Simulation summary

We ran DFT-r2SCAN on a (1 0 1) slab of Al$_5$Ni$_2$Co$_3$ (P4/mmm) (11.1 Å slab) and found that its calculated band gap is 0.00 eV.

When a Vac$_\text{S}$[0] center (site 2 of 4) in HgCd$_4$S$_4$Se (Cm) (30-atom supercell, elemental reference states) is calculated with LAK (remark: doubtful: it includes the strain energy of another functional's geometry), the formation energy is 2.84 eV.

When a (0 0 1) slab of NbBa$_2$Li$_3$N$_4$ (C2/c) (4.8 Å slab) is calculated with r²SCAN+SOC (remark: doubtful: it includes the strain energy of another functional's geometry), the surface energy is 0.82 J/m2.

We ran vdW-DF2 on YLaNa$_2$Te$_2$S$_2$ (P2/m) and found that its shear modulus (Hill average) is 19.24 GPa, its Young's modulus (Hill average) is 47.66 GPa, its Poisson's ratio (Hill average) is 0.238, its longitudinal speed of sound in a polycrystal is 3.770 km/s, its transverse speed of sound in a polycrystal is 2.209 km/s and its elastic Debye temperature is 231.6 K.

We ran DFT-HSE06 on GaPt$_5$Mg (P4/mmm) and found that its density of states within about 0.4 eV of the Fermi level is 0.552 states/eV per atom.

We ran DFT-r2SCAN on a neutral C vacancy (site 3 of 3) in Hf7TiC8 (C2/m) (32-atom cell, from the pure elements) and found that its formation energy is 1.66 eV.

We ran DFT-r2SCAN on the (101) surface of Zr4TiZn (P4/mmm) (6.0 Å film) and found that its work function is 3.42 eV.

When a (1 1 0) slab of Cu$_2$Ti$_3$Hf (P4mm) (8.4 Å slab) is calculated with DFT-r2SCAN, the surface energy is 2.12 J/m2.

When the (100) surface of Mg2AgAlSe4 (I-42m) (8.9 Å film) is calculated with MACE-MPA-0 (machine-learned potential), the surface energy is 0.73 J/m2.

We ran HISS on a (0 1 0) slab of ZnHgCdSe$_3$ (Cm) (8.4 Å slab) and found that its calculated band gap is 2.34 eV.

We ran DFT-r2SCAN on a (0 0 1) slab of padmaite (BiPdSe) (12.8 Å slab) and found that its density of states within about 0.2 eV of the Fermi level is 0.375 states/eV per atom.

We ran DFT-r2SCAN on silicon ditelluride (SiTe$_2$) (C2/c) and found that its calculated widest gap near the Fermi level is 0.431 eV and its calculated gap between filled and empty levels is 0.431 eV.